| formula | space group | case | functional | remark | result |
|---|---|---|---|---|---|
| alpha-SnO | P4/nmm | Cd on Sn's site | DD-RSH-CAM | - | distance between Cd and its nearest neighbor O in the 0 charge state 2.31 Å; displacement of Cd from the lattice site in charge state 0 0.08 Å |
| cubic yttria | Ia3̄, #206 | yttrium-site cadmium, on the 8a site with 6 O neighbours at a mean 2.28 Å | HSE06 hybrid DFT | this charge state isn't settled | distance between Cd and its nearest neighbor O in the +1 charge state 2.24 Å; displacement of Cd from the lattice site in charge state +1 0.00 Å; distance between Cd and its nearest neighbor O in the -1 charge state 2.36 Å; displacement of Cd from the lattice site in charge state -1 0.01 Å; distance between Cd and its nearest neighbor O in the -3 charge state 2.65 Å; displacement of Cd from the lattice site in charge state -3 0.79 Å |
| wurtzite ZnO | P63mc | Cd on Zn's site | DD-RSH-CAM | - | distance between Cd and its nearest neighbor O in the +2 charge state 2.06 Å; displacement of Cd from the lattice site in charge state +2 0.59 Å; distance between Cd and its nearest neighbor O in the 0 charge state 2.14 Å; displacement of Cd from the lattice site in charge state 0 0.01 Å |
| orthorhombic zirconium dioxide (ZrO₂) | Pca2₁, #29 | zirconium-site cadmium | HSE06 hybrid DFT | - | distance between Cd and its nearest neighbor O in the 0 charge state 2.13 Å; displacement of Cd from the lattice site in charge state 0 0.10 Å; distance between Cd and its nearest neighbor O in the -2 charge state 2.16 Å; displacement of Cd from the lattice site in charge state -2 0.07 Å |
| orthorhombic PZO | - | lead-site cadmium, on the 4h site with 8 O neighbours at a mean 2.73 Å | r2SCAN meta-GGA | this charge state isn't settled | distance between Cd and its nearest neighbor O in the +1 charge state 2.25 Å; displacement of Cd from the lattice site in charge state +1 0.26 Å; distance between Cd and its nearest neighbor O in the 0 charge state 2.25 Å; displacement of Cd from the lattice site in charge state 0 0.25 Å; distance between Cd and its nearest neighbor O in the -2 charge state 2.79 Å; displacement of Cd from the lattice site in charge state -2 0.42 Å |